Calculated properties

1. surface reaction CH₂C(CH)CH₂* + O* ⟶ CH₂C(C)CH₂* + OH* on the Ru(101̄5) slab: optB88-vdW//rev-vdW-DF2 (remark: the same calculation in rev-vdW-DF2 missed its lab check) activation barrier from the separately adsorbed reactants 1.58 eV
2. reaction SiCH3* + H* → CH4* + Si* on Si-terminated C49-TiSi2(021) (axes a < c < b): rev-vdW-DF2 (remark: this method missed its lab check) activation barrier from the separately adsorbed reactants 2.09 eV
3. surface reaction Rh(CH₂CHCH₂)₃* + H* ⟶ Rh(CH₂CHCH₂)₂* + CH₃CHCH₂* on the Rh(111) slab: r²SCAN+rVV10//rev-vdW-DF2 (remark: the same calculation in rev-vdW-DF2 missed its lab check; only an estimate, as no saddle converged; the slab's lower magnetic state isn't used) activation barrier from the separately adsorbed reactants 0.56 eV
4. surface reaction MoCl₄* + Al* ⟶ MoCl₃* + AlCl* on the Mo(321) slab: optB88-vdW//rev-vdW-DF2 (remark: the same calculation in rev-vdW-DF2 missed its lab check; the barrier may be too low, as DFT didn't follow the whole path; a reactant or product has no intact minimum) activation barrier from the separately adsorbed reactants 0.68 eV
5. the reaction ZrCl4* + SiH3* → ZrCl3* + SiH3Cl* on Si-terminated ZrSi2(021) (axes c < a < b): r²SCAN+rVV10//rev-vdW-DF2 (remark: the same calculation in rev-vdW-DF2 missed its lab check; the saddle has no imaginary mode on a rigid slab) activation barrier from the separately adsorbed reactants 1.00 eV
6. the reaction CCHCH2O* + O* → CCHCHO* + OH* on Co(0001): r²SCAN+rVV10//rev-vdW-DF2 (remark: the same calculation in rev-vdW-DF2 missed its lab check) activation barrier from the separately adsorbed reactants 1.11 eV
7. surface reaction C₂H₄* + O* ⟶ CH₂CH* + OH* on the Ir(111) slab: r²SCAN+rVV10//rev-vdW-DF2 (remark: the same calculation in rev-vdW-DF2 missed its lab check) activation barrier from the separately adsorbed reactants 1.34 eV
8. surface reaction Rh(C₂H₅)(CO)₂(ads) + H(ads) → Rh(CO)₂(ads) + C₂H₆(ads) on Al/Rh-terminated RhAl(110): RPBE//rev-vdW-DF2 activation barrier from the separately adsorbed reactants 0.48 eV
9. the reaction WOCl4* + Zn* → WOCl3* + ZnCl* on W(110): rev-vdW-DF2 (remark: this method missed its lab check; only an estimate, as no saddle converged) activation barrier from the separately adsorbed reactants 0.00 eV
10. the reaction Al(CH3)2Cl* + ScCl3* → Al(CH3)2Cl2* + ScCl2* on Al/Sc-terminated Al3Sc(111): r²SCAN+rVV10//rev-vdW-DF2 (remark: the same calculation in rev-vdW-DF2 missed its lab check; only an estimate, as no saddle converged) activation barrier from the separately adsorbed reactants 1.20 eV
11. the reaction MoO(OH)Br2* + H* → MoOBr2* + H2O* on Mo/N-terminated β-Mo2N(001): r²SCAN+rVV10//rev-vdW-DF2 (remark: the same calculation in rev-vdW-DF2 missed its lab check; the saddle is only one stage's, and another may be higher; DFT didn't follow the whole path) activation barrier from the separately adsorbed reactants 2.09 eV
12. the reaction Al(CH3)3* + TiBr4* → Al(CH3)3Br* + TiBr3* on Al-terminated Al3Ti(110): RPBE//rev-vdW-DF2 (remark: the program warned about an electronic state) activation barrier from the separately adsorbed reactants 1.11 eV